Computed values

Calculations on the (203̄) surface plane of Ba7 Cu1 O16 Sr8 (C2/m) with r²SCAN yield a surface energy of 0.58 J/m2.

Calculations on the (331) surface plane of Co1 Hf2 In1 (Fm3̄m) with r²SCAN+rVV10 yield a surface energy of 1.85 J/m2.